DFT results

r²SCAN with HSE06 band edges run on Zn₇P₁₀ in Fdd2, orthorhombic, N dopant on a P site, site 16b at 0.04 0.44 0.86, in the growth that favours it most finished: defect formation enthalpy with the Fermi energy at midgap = 1.49 eV
r²SCAN with HSE06 band edges run on MgGeAs₂ in I-42d, tetragonal, Sb dopant on a Ge site, in the growth that favours it most finished: defect formation enthalpy with the Fermi energy at midgap = 0.77 eV
r²SCAN+rVV10 with HSE06 band edges run on SnO in Pmn21, interstitial Li, in the growth that favours it most finished: defect formation enthalpy with the Fermi energy at midgap = 1.30 eV
r²SCAN with HSE06 band edges run on GaVO₄ in Cmcm, orthorhombic, O monovacancy, site 8f at 0 0.24 0.03, in the growth that favours it most (remark: further charges may be stable) finished: defect formation enthalpy with the Fermi energy at midgap = 2.20 eV